a-SiO₂ (4.1 OH/nm²), bis(diethylamino)silane adsorbed, cell footprint 1.45 nm² by transition-state theory on r2SCAN+rVV10 (remark: not checked against measurements; one patch of a glass that a learned potential made; the reference surface relaxed to a lower form; the slab has a lower form) => Arrhenius activation energy of molecular desorption (250 °C) 1.07 eV, log10 of the prefactor of molecular desorption in s⁻¹ (250 °C) 19.6, log10 of the rate constant of molecular desorption in s⁻¹ (150 °C) 6.8, log10 of the rate constant of molecular desorption in s⁻¹ (250 °C) 9.2, log10 of the rate constant of molecular desorption in s⁻¹ (350 °C) 10.9, log10 of the rate constant of molecular desorption in s⁻¹ (450 °C) 12.0
amorphous Si3N4 with 4.3 NH2 and 4.3 NH per nm², tricarbonyl(trimethylenemethane)ruthenium adsorbed on a full inhibitor layer of methanesulfonic acid (bound by MeSO3H + NH2* → CH3SO3* + NH3; 3.4 per nm²), less one molecule per cell,, 1.16 nm² cell by transition-state theory on rev-vdW-DF2//r2SCAN+rVV10 (remark: not checked against measurements; one patch of a glass that a learned potential made; the slab has a lower form; with estimated vibrations) => Arrhenius activation energy of molecular desorption (250 °C) 0.47 eV, log10 of the rate constant of molecular desorption in s⁻¹ (150 °C) 11.9, log10 of the rate constant of molecular desorption in s⁻¹ (250 °C) 13.0
clean (110) facet of W, (cyclopentadienyl)tris(dimethylamido)hafnium adsorbed on a full inhibitor layer of benzaldehyde (bound by benzaldehyde → C7H5O* + ½ H2; 2.0 per nm²), less one molecule per cell,, cell footprint 1.48 nm² by transition-state theory on rev-vdW-DF2//r2SCAN+rVV10 (remark: not checked against measurements; with estimated vibrations) => Arrhenius activation energy of molecular desorption (250 °C) 2.10 eV, log10 of the rate constant of molecular desorption in s⁻¹ (150 °C) -1.1, log10 of the rate constant of molecular desorption in s⁻¹ (250 °C) 3.7, log10 of the rate constant of molecular desorption in s⁻¹ (350 °C) 7.0
clean (0001) facet of Ru, HfI4 adsorbed on a full inhibitor layer of trimethoxy(propyl)silane (bound by Si(nPr)(OMe)3 → SiC6H15O3* + ½ H2; 1.9 per nm²), less one molecule per cell,, cell footprint 1.57 nm² by transition-state theory on r2SCAN+rVV10 (remark: not checked against measurements; with estimated vibrations) => Arrhenius activation energy of molecular desorption (250 °C) 5.12 eV, log10 of the prefactor of molecular desorption in s⁻¹ (250 °C) 18.5, log10 of the rate constant of molecular desorption in s⁻¹ (150 °C) -42.4, log10 of the rate constant of molecular desorption in s⁻¹ (250 °C) -30.8, log10 of the rate constant of molecular desorption in s⁻¹ (350 °C) -22.9
amorphous Al2O3 with 7.2 OH per nm², bis(cyclopentadienyl)dimethylhafnium adsorbed, 1.11 nm² cell by transition-state theory on ωB97M-V//r2SCAN+rVV10 (remark: not checked against measurements; includes a surface proton's move; one patch of a glass that a learned potential made; the slab has a lower form) => Arrhenius activation energy of molecular desorption (250 °C) 0.95 eV, log10 of the rate constant of molecular desorption in s⁻¹ (150 °C) 8.4, log10 of the rate constant of molecular desorption in s⁻¹ (250 °C) 10.6, log10 of the rate constant of molecular desorption in s⁻¹ (350 °C) 12.1, log10 of the rate constant of molecular desorption in s⁻¹ (450 °C) 13.1